| Formula | Space group | Theory | Mean density of states in a window of roughly ±0.2 eV centred on E$_F$ [states/eV per atom] |
|---|---|---|---|
| CGeSi$_2$ | No. 8 | r²SCAN+rVV10 | 0.069 |